glassy InGaZnO4, Zn atom (with a share of the trapped electrons; neighbours O at 2.03, 2.04 and 2.13 Å; nearest metal Ga at 2.56 Å; 1.8 Å from the defect) at an O vacancy (charge 0; the missing O was bonded to 1 In, 1 Ga and 1 Zn; nearest metals Ga at 1.7 Å, Zn at 1.8 Å, In at 2.4 Å, Zn at 3.2 Å and In at 3.4 Å) by HSE06 ΔSCF on r2SCAN geometries (remark: not checked against measurements; a learned potential made the glass) -> Zn 2p XPS binding energy shift vs. the mean over Zn atoms in the defect-free film -0.22 eV